First-principles data

Formula & Symmetry & Case & Theory & Result \\
\hline
gallium mononitride & - & Co_Ga, charge -1, spin 3/2, about C3v symmetry, nucleus: Ga with 4 N at 1.92 to 1.96 Å, 3.16 Å from the atom with the most spin, mean of 3 alike & r2SCAN on HSE06 geometries & e²qQ/h for ⁶⁹Ga -10.3 MHz; local spin population from Voronoi analysis 0.004 electrons \\
beta-gallium sesquioxide & C2/m & Co_Ga, charge +1, spin 1/2, on the Ga site with 6 O at a mean 2.00 Å, about Cs symmetry, nucleus: Ga with 6 O at 1.92 to 2.13 Å, 3.09 Å from the atom with the most spin, mean of 2 alike & HSE06 hybrid DFT & e²qQ/h for ⁶⁹Ga 10.4 MHz; EFG asymmetry parameter η 0.76; local spin population from Voronoi analysis 0.001 electrons; atomic s spin population ρs (PAW sphere) 0.001 electrons; p-projected spin magnetization within the atom's PAW sphere 0.001 electrons \\